We ran DFT-PBEsol on KSnAs (space group No. 186) ((10-10) plane strained biaxially by -2%) and found that its CBM effective mass is 0.11 m₀.